According to G₀W₀@r²SCAN, GaOF (Pmmn, No. 59) has a bandgap calculated with G0W0 of 5.76 eV.
At the r²SCAN+U level, Ni6PtO8 (Fm-3m, No. 225) shows a max. atomic moment of 1.67 μB, a magnetization of 0.00 T and an energy change from FM to the most stable non-FM ordering of -97.4 meV per magnetic atom.